DFT results

Mg2Al2Te2Se3 [P-3m1] by r2SCAN + SOC → a-axis electrical conductivity per relaxation time σ/τ of the undoped material at 900 K 3.3e-05 ×10¹⁸ per Ω m s, σ_c/τ (undoped, 900 K) 2.9e-06 ×10¹⁸ per Ω m s